Compound & Space group & Case & Functional & Remark & Result & experiment \\
\hline
AuHgSn8 & C222 & +1.6% uniaxial strain along [100] & GGA-PBE & - & average volume per atom 27.5 Å3/atom & - \\
Ge2Sb2Se5 & Cm & +0.8% biaxial strain in the (010) plane & HSEsol & - & theoretical lowest direct bandgap 0.412 eV & - \\
ordered In0.5Ga0.5Bi & P4/mmm & +3% biaxial strain in the (001) plane & GGA-PBE & - & density of states N(E) averaged over approximately E_F ± 0.2 eV 0.551 states/eV per atom; mean Fermi velocity ⟨v_F⟩ 9.074 10⁵ m/s; strain energy 6.590 meV atom⁻¹; average in-plane stress (tensile positive) 1.233 GPa & - \\
La2Y2Al2O9 & P3m1 & - & GGA-PBE & - & average volume per atom 13.3 Å3/atom & - \\
Hf2ZrNb3N6 & P3m1 & - & MACE-MPA-0 (machine-learned potential) & - & average volume per atom 11.4 Å3/atom & - \\
Bi3SbTe6 & R3m & -0.5% biaxial strain in the (0001) plane & GFN1-xTB (tight binding) & - & strain energy 0.278 meV atom⁻¹; average in-plane stress (tensile positive) -0.296 GPa & - \\
Ba2LaFe3O9 & P-3m1 & +2% uniaxial strain along [11-20] & PET-OMat-S (machine-learned potential) & - & average volume per atom 12.8 Å3/atom & - \\
Ti4Ni4GeSi3 & Pm & - & GGA-PBEsol & - & shortest Ge–X distance (X in the first shell) 2.342 Å; d_max from Ge to its first coordination shell 2.635 Å & - \\
Li2TaNbO6 & R3 & -1.2% uniaxial strain along [11-20] & PET-OMat-S+D3(BJ) (machine-learned potential) & - & strain energy 0.909 meV atom⁻¹; applied uniaxial stress (σ > 0 for tension) -2.257 GPa & - \\
In2GaP3 & Imm2 & - & DFT-LDA & - & a 4.011 Å; length of lattice vector b 12.05 Å; cell length c 5.700 Å; crystal density 4.727 g/cm^3; mean nearest-neighbour distance 2.401 Å; shortest P–X distance (X in the first shell) 2.336 Å & - \\
NiFe & R-3m & - & SCAN & - & density of states N(E) averaged over approximately E_F ± 0.2 eV 0.847 states/eV per atom; mean Fermi velocity ⟨v_F⟩ 3.844 10⁵ m/s; spin polarization P close to the Fermi level -68.34 %; highest spin magnetic moment among all atomic sites 2.800 Bohr magnetons & Fe0.5Ni0.5 (alloy, Fm-3m): ordered moment = 2.54 μB (single crystal, for Fe, 300 K, disordered, neutron scattering) \\
SnSi5 & Cmc21 & - & SevenNet-l3i5 (machine-learned potential) & - & formation energy from the elements 0.24 eV per atom & - \\
ordered GeSe0.25Te0.75 & C2/m & at 2 GPa & GGA-PBEsol & - & average volume per atom 23.8 Å3/atom & - \\
SnC7 & R3 & - & PET-MAD-S 1.6 (machine-learned potential) & without LO-TO splitting & maximum zone-center phonon frequency (no LO-TO splitting) 1146 cm^-1 & - \\
LiCa3MgB3N6 & R-3m & - & GGA-PBEsol & - & lowest optical phonon frequency at Γ (imaginary shown as negative) 125.9 cm^-1; mean high-frequency relative permittivity 4.608; polarization-averaged long-wavelength refractive index 2.147; optical anisotropy Δn (n_e − n_o) -0.037 & - \\
CdZnO2 & P-6m2 & - & MACE-MPA-0 (machine-learned potential) & - & average volume per atom 14.2 Å3/atom & - \\
AgLiCl2 & R-3m & - & PET-MAD-S 1.6 (machine-learned potential) & without LO-TO splitting & maximum zone-center phonon frequency (no LO-TO splitting) 276 cm^-1 & - \\
KNaGe7 & P3m1 & - & GGA-PBE & - & crystal density 4.692 g/cm^3; mean nearest-neighbour distance 2.814 Å; a 6.284 Å; cell length c 5.905 Å; average Ge-site bond length (first coordination sphere) 2.997 Å & - \\
SrPbTi2O6 & Pmm2 & +3.6% uniaxial strain along [010], other dimensions held & GGA-PBE & doubtful & electron band mass 1.00 m0 & - \\
SnNbGe2 & P-4m2 & - & GGA-PBE & - & incompressibility 55 GPa & - \\
β-V2N & P-31m & - & vdW-DF-C09 & doubtful: it includes the strain energy of another functional's geometry & formation energy from the elements -1.30 eV per atom & formation enthalpy = -264.5 kJ/mol, or -0.9138 eV/atom (298 K) \\
Nd2CrB4 & Ibam & - & GGA-PBE & - & average volume per atom 17.1 Å3/atom & - \\
AuAg2Cu3 & Fmm2 & - & GGA-PBEsol & - & formation energy from the elements 0.26 eV per atom & - \\
Gd4B2C3 & Pbam & - & PBE+U & - & highest spin magnetic moment among all atomic sites 6.960 Bohr magnetons & - \\